First-principles data

[DFT-r2SCAN] GdVO3(100) surface (space group Pnma, #62), d_slab = 11.2 Å (remark: not the ground state): maximum site-projected spin moment = 6.780 μ_B
[DFT-PBEsol] Cs2NpBr6 (space group Fm-3m, #225): maximum site-projected spin moment = 2.946 μ_B
[HISS] Sr3CaFe4O12 (space group Amm2, #38), neutral vacant strontium site (site 1 of 3), 40 atoms per supercell: maximum site-projected spin moment = 3.649 μ_B
[EV93] FrY2F7 (space group Cmmm, #65), sulfur on the fluorine site (site 2 of 3), sublattice concentration 1/21 (remark: doubtful: differences from other cells or methods may come from unequal k-meshes, smearings or other settings): maximum site-projected spin moment = 0.535 μ_B
[DFT-r2SCAN] Ag2MnSnS4 (space group I-4, #82): maximum site-projected spin moment = 4.312 μ_B
[r2SCAN+D3(BJ)] VAl2Cl8 (space group C2/c, #15): maximum site-projected spin moment = 2.608 μ_B
[N12] α-FeSO4 (space group Cmcm): maximum site-projected spin moment = 3.559 μ_B; vs expt.: ordered moment 4.1 μB (CrVO4 type, for Fe)
[r2SCAN+rVV10] CsScMnBr6 (space group P312), (11-20) surface, 10.2 Å film: maximum site-projected spin moment = 4.609 μ_B
[DFT-r2SCAN] Mg4MnSTe4(100) surface (space group I-4, #82), d_slab = 14.7 Å: maximum site-projected spin moment = 4.434 μ_B
[DFT (LDA)] FeF3 (space group I41/amd, #141): maximum site-projected spin moment = 4.192 μ_B; vs expt.: FeF3 (pyrochlore, Fd-3m): ordered moment 3.32 μB (for Fe, neutron diffraction)
[r2SCAN+rVV10] BaWN3 (space group P1), neutral Ba vacancy (site 1 of 2), 30-atom cell: maximum site-projected spin moment = 0.224 μ_B
[HSE06+D3(BJ)] VTeSe4 (space group C2/m, #12), two-dimensional crystal, thickness of 2 layers: maximum site-projected spin moment = 1.754 μ_B
[DFT-PBEsol] Rb2AgVSe4(100) surface (space group Fddd, #70), d_slab = 4.4 Å: maximum site-projected spin moment = 2.270 μ_B
[HSEsol] MnAuSe4 (space group P2/m, #10): maximum site-projected spin moment = 3.799 μ_B
[r2SCAN+rVV10] Cs4Cl3Br (space group Pm-3m), neutral Cs vacancy (next to 2 Br and 4 Cl), 32-atom cell: maximum site-projected spin moment = 0.168 μ_B
[HSE12s] Mg6CrMnO8 (space group P4/mmm, #123): maximum site-projected spin moment = 4.434 μ_B
[DFT (LDA)] CsCaMnCl6 (space group C2): maximum site-projected spin moment = 3.712 μ_B
[r2SCAN+rVV10] La4Ti3O12 (space group R-3, #148), manganese on the titanium site (site 2 of 2), sublattice concentration 1/6 (remark: doubtful: differences from other cells or methods may come from unequal k-meshes, smearings or other settings): maximum site-projected spin moment = 2.543 μ_B
[r2SCAN+rVV10] Li2MnF5 (space group C2/c, #15): maximum site-projected spin moment = 3.422 μ_B
[DFT-r2SCAN] V3S5 (space group P1, #1) (remark: doubtful): maximum site-projected spin moment = 2.019 μ_B
[DFT-HSE06] cubic Cs2NaFeCl6(110) surface, d_slab = 14.5 Å: maximum site-projected spin moment = 4.192 μ_B
[r2SCAN0] Ba4CrCuF12 (space group C2/m, #12): maximum site-projected spin moment = 2.879 μ_B
[PBEsol+SOC] SrMn2SiGe (space group Cmcm) (remark: doubtful: the result may owe much to the strain of another method's geometry): maximum site-projected spin moment = 3.222 μ_B
[PBEsol+U] YCrO3(001) surface (space group Pnma, #62), d_slab = 7.8 Å (remark: not the ground state): maximum site-projected spin moment = 2.837 μ_B